Computed values

atomic F adsorbed on Al-terminated RuAl(100) precovered with 16.7 F per nm², 1.07 nm² cell by r²SCAN+rVV10//rev-vdW-DF2 (remark: the same calculation in rev-vdW-DF2 missed its lab check on clean surfaces; the surface itself rearranges; the search may have missed a lower arrangement of the layer) => adsorption energy E_ads (negative = bound) -4.65 eV, weakening of adsorption relative to the clean surface (positive if weaker) 1.07 eV
non-crystalline In-Zn oxide of metal composition In:Zn = 1:1, O atom (bonded to 3 In and 1 Zn; 3.15 Å from the defect) at interstitial H (charge +1; as a hydroxyl; nearest metals Zn at 2.5 Å, In at 2.6 Å, In at 2.6 Å, Zn at 2.6 Å and Zn at 2.9 Å) by r2SCAN (remark: such values missed their lab check; a learned potential made the glass; includes a lasting rearrangement of the glass) => oxygen-17 quadrupolar coupling C_Q -2.14 MHz, quadrupole asymmetry parameter η 0.32
hydroxylated monoclinic ZrO₂ (1̄11) surface with a bridging OH density of 4.5 nm⁻², reaction MoOF4 → MoOF3* + F*, 1.33 nm² cell by optB88-vdW//r²SCAN+rVV10 (remark: r2SCAN+rVV10 missed its lab check on barriers) => E_TS relative to the separated reactants -1.48 eV
alpha-Ga2O3 in R-3c, C on O's site by r²SCAN with HSE06 band edges => zero-phonon transition energy for hole capture by the q = +2 defect 2.45 eV, E_rel (h⁺ capture at q = +2) 1.12 eV, mean phonon energy E_ph for capture of a hole by the +2 charge state 82 meV, lower bound on the Huang–Rhys factor S for hole capture in charge state +2 13.7, crossing-point barrier for nonradiative multiphonon hole capture by the center in charge state +2 0.40 eV, photoluminescence linewidth at 300 K for recombination of a valence-band hole with the defect in charge state +2 0.74 eV
F-terminated Si(100)-(2×1) (one F per dimer atom), surface Si atom (bonded to 3 Si, and to Cl of the adsorbate; 1.5 Å below the adsorbate-free surface's top heavy atom) beside reacted BCl3 (split into BCl2F (with F from the slab, with no bond to the surface) and Cl (on Si)), coverage 0.85 per nm² by HSE06 ΔSCF on r²SCAN+rVV10 geometries (remark: its lab check passed, but had no case like this; other products may be lower) => Si 2p3/2 core ionization energy (relative to the vacuum level of the surface with no adsorbate, calibrated using one experimental peak) 106.58 eV, Si 2p3/2 core-level shift with respect to the substrate line 0.86 eV
the gas-phase dissociative electron attachment e⁻ + BCl3(OMe2) → BCl3⁻ + Me2O by ωB97M-V//ωB97X-D3(BJ) (remark: not checked against measurements) => thermochemical threshold at 0 K 0.14 eV
gaseous HfF4(py), name: tetrafluoro(pyridine)hafnium by ωB97M-V//ωB97X-D3(BJ) => C-centred 2p character of the orbital holding the additional electron in the structurally relaxed anion 73 %, N-centred 2p character of the orbital holding the additional electron in the structurally relaxed anion 20 %, excess-electron orbital RMS radius (optimised anion) 2.0 Å
amorphous In2O3, In atom (with a share of the trapped electrons; neighbours O at 2.13, 2.19, 2.28 and 2.61 Å; nearest metal In at 3.04 Å; 1.51 Å from the defect) at an O vacancy (charge 0; the missing O was bonded to 3 In; nearest metals In at 1.5 Å, In at 1.8 Å, In at 3.0 Å, In at 3.6 Å and In at 3.7 Å) by LAK ΔSCF on r²SCAN geometries (remark: not checked against measurements; a learned potential made the glass) => In 3d chemical shift in binding energy, referenced to the average of all In sites in the defect-free film -0.10 eV
gaseous Sc(NH2)3, name: triamidoscandium by ωB97M-V without VV10//ωB97X-D3(BJ) => molecular dipole moment 0.00 D
amorphous 1:4:1 indium-gallium-zinc oxide, O atom (neighbours Ga at 1.86 Å (which has 3 O), Ga at 1.87 Å (4 O), In at 2.33 Å (5 O), In at 2.47 Å (6 O); 2.11 Å from the defect) at an O vacancy holding one H (charge +1; as H on metal; the missing O was bonded to 1 In and 2 Ga; nearest metals Ga at 1.7 Å, Ga at 1.9 Å, In at 2.2 Å, Ga at 3.4 Å and In at 3.4 Å) by r2SCAN (remark: not checked against measurements; a learned potential made the glass; without the cell's charged background, about 0.2 eV higher per unit of positive charge; with the core hole its sign may differ) => O 1s XPS binding energy shift (initial-state approximation) referenced to the mean of all O sites in the defect-free film 0.83 eV, defect-induced initial-state shift in the O 1s binding energy of the same atom 0.80 eV
polar orthorhombic (Pca21) Hf0.5Zr0.5O2 with Sc on 6.25% of the cation sites and compensating vacancies on 1.56% of the O sites, (111) film at -1% biaxial strain, one quasi-random Hf15Zr15Sc2O63 cell, uniform polarization reversal with oxygen crossing the cation planes, through Pbcm by LDA (remark: not checked against measurements) => transition-state energy for polarization switching, relative to the initial polar state 143.7 meV per formula unit, E_reversed − E_initial (dopants fixed in place) 5.6 meV per formula unit, spontaneous polarization P_s (half the switched charge along c) 65.9 μC/cm²
hydroxylated monoclinic HfO2(-111), with 2.3 terminal OH and 2.3 bridging OH per nm², C atom (in C9H21HfO3; bonded to 3 H and C; one of 6 alike) of the adsorbed product of the step O-H* + Hf(OiPr)4 → O-Hf(OiPr)3* + iPrOH, coverage 0.76 per nm² by r²SCAN+rVV10 (remark: the product may have lower forms) => internuclear distance of the carbon-hydrogen bond 1.09 Å, bond distance R(C–C) 1.51 Å, vertical distance above the highest heavy atom of the adsorbate-free surface 2.0 Å
dipolar dissociation (DD) channel e⁻ + SiFCl₂Br → F⁻ + [SiCl₂Br]⁺ + e⁻ (gas phase) by r²SCAN-D4//ωB97X-D3(BJ) (remark: not checked against measurements) => thermochemical threshold at 0 K 10.95 eV
beryllium telluride in F4̄3m, four-layer hexagonal inclusion on (111), both faces together by r2SCAN (remark: not checked against measurements) => fault energy per unit area 58.9 mJ/m², unrelaxed fault energy 63.1 mJ/m²
Cu(dmap)2 adsorbed on Al-terminated θ-CuAl2(001) precovered with 21.9 Cu per nm², 1.83 nm² cell, dmap: 1-dimethylamino-2-propoxide by RPBE//rev-vdW-DF2 (remark: the same calculation in rev-vdW-DF2 missed its lab check on clean surfaces; the surface itself rearranges; a bond is so stretched that an adsorbate may be little more than its pieces; the layer has a lower arrangement that the search missed; the layer is metastable; it binds differently on the clean surface) => weakening of adsorption relative to the clean surface (positive if weaker) 0.86 eV
SiCl2 adsorbed on Si/Ti-terminated Ti5Si3(0001) by RPBE//rev-vdW-DF2 (remark: the same calculation in rev-vdW-DF2 missed its lab check on binding energies; the program warned about an electronic state; some starts fell apart, so it may be short-lived) => harmonic ΔG_ads at 200 °C, 10 Pa -1.21 eV, harmonic ΔG_ads at 300 °C, 10 Pa -0.94 eV, harmonic ΔG_ads at 400 °C, 10 Pa -0.67 eV